First-principles data

| compound | symmetry | theory | largest atomic spin magnetic moment [μ_B] |
|---|---|---|---|
| monoclinic Bi2RuFeO6 | No. 12 | HSE03 | 4.188 |